Simulation summary

Crystal; Space group; Functional; K0 [GPa]
half-Heusler YNiBi; -; DFT-r2SCAN; 88
Zr3Cu4Si4; Immm; DFT-r2SCAN; 156
Y4IrCu3; Im-3m; DFT-r2SCAN; 90
Ir2BeGa; Fm-3m; DFT-r2SCAN; 262